crystal	symmetry	theory	result
monoclinic indium orthovanadate	C2/m, monoclinic	HSE06, of the electrons alone, at long wavelengths	birefringence δ 0.008; optical refractive index 1.906
tetragonal Hf4NbN5	I4/m, tetragonal	DFT-r2SCAN	modulus of elasticity in shear 159 GPa; Young's modulus E 403 GPa
orthorhombic Ca4CrN4	Pnma, orthorhombic	DFT-r2SCAN	calculated density 3.00 g/cc; decomposition energy (negative if stable) 48 meV per atom; energy of cohesion 4.49 eV/atom
YNiSb	F-43m	DFT-r2SCAN	calculated density 7.05 g/cc; decomposition energy (negative if stable) -57 meV per atom; energy of cohesion 4.76 eV/atom